* amorphous InGaZnO4 of low density (5.24 g/cm³), In atom (bonded to 5 O; 2.67 Å from the defect) at interstitial H (charge +1; as a hydroxyl; nearest metals Zn at 2.4 Å, In at 2.5 Å, In at 2.7 Å, In at 2.7 Å and Zn at 3.6 Å): DFT-r2SCAN (remark: not checked against measurements; a learned potential made the glass; without the cell's charged background, about 0.2 eV higher per unit of positive charge; with the core hole its sign may differ) In 1s binding energy shift without final-state effects, relative to the In average in the defect-free film -0.26 eV, In 1s BE shift (initial state only, same atom, defective minus pristine) 0.35 eV
* pristine Ru(0001), F atom (bonded to W; F-W 1.88 Å) of intact adsorbed WF6, at a coverage of 0.99/nm²: PBEsol ΔSCF on r2SCAN+rVV10 geometries (remark: its lab check passed, but had no case like this) binding energy of the F 1s photoemission line (zero at the Fermi level, calibrated using one measured line) 683.46 eV